a bilayer of PtSSe (S-Pt-Se from the bottom) on GaS midway between AbbA BaC and AbbA CbA stacking, sites lettered from the bottom, anions in capitals, strained to a common lattice by r2SCAN+rVV10 (remark: not checked against measurements) -> energy difference from the AbbA BaC stacking order 15.10 meV per unit cell, vdW gap d_vdW (atomic plane to atomic plane) 3.180 Å, potential step (top vacuum minus bottom vacuum) 592.4 mV
bilayer of SnSSe (Se-Sn-S from the bottom) on GaSe with its upper layer shifted 7/12 of the cell's long diagonal from AbbA AcB stacking, planes lettered upward from the bottom, anions in caps, common lattice by strain, AbbA BaC at slide fraction 1/3 by r2SCAN+rVV10 (remark: not checked against measurements) -> energy difference from the AbbA BaC stacking order 8.62 meV per unit cell, vdW gap d_vdW (atomic plane to atomic plane) 3.310 Å, potential step (top vacuum minus bottom vacuum) -337.9 mV